{"compound": "C16H13IN2O", "space_group": "P-1, triclinic", "method": "r2SCAN+rVV10", "ΔEf [eV atom⁻¹]": 0.0}